{"formula": "LaY5Sb6", "sg": "#12", "case": "applied [100]–[010] shear of +4.5%", "xc": "AM05", "N(E) within ~0.4 eV of E_F [states/eV per atom]": 0.175}
{"formula": "MnAl12", "sg": "Im-3", "case": "+1.5% biaxial strain in the (001) plane", "xc": "LDA", "theoretical E_gap [eV]": 0.0}
{"formula": "Ni3Sn4", "sg": "#164", "xc": "r2SCAN", "remark": "doubtful: the average over energy may be far from the value at the Fermi level itself, and can even change the other way", "N(E) within ~0.2 eV of E_F [states/eV per atom]": 0.456}
{"formula": "ordered In0.75Ga0.25TaO4", "sg": "#5", "xc": "PET-OMat-S (machine-learned potential)", "shear modulus (VRH average) [GPa]": 67.94, "polycrystalline Young's modulus (Hill) [GPa]": 179.9, "VRH Poisson's ratio": 0.324, "longitudinal wave speed c_L in a polycrystal [km s⁻¹]": 5.732, "polycrystalline shear wave velocity [km s⁻¹]": 2.924, "Debye temperature (elastic) [K]": 424.4}
{"formula": "HfNi6Ge6", "sg": "P6/mmm", "case": "+1.5% biaxial strain in the (0001) plane", "xc": "HSE06", "V/N [Å³/atom]": 14}
{"formula": "Nb4CrOsB4", "sg": "P4/m", "xc": "PET-OMat-S (machine-learned potential)", "lowest zone-centre optic mode frequency (negative when imaginary) [cm-1]": 143.7}
{"formula": "Sn3Ge7Si2", "sg": "Cm", "case": "+2% biaxial strain in the (010) plane", "xc": "PET-OMat-S (machine-learned potential)", "V/N [Å³/atom]": 27}
{"formula": "C8H12O4", "sg": "#2", "case": "at 8 gigapascals", "xc": "r²SCAN+D3(BJ)", "first-shell O bond distance (max.) [Å]": 1.215, "dilatation ΔV/V [%]": -19.58}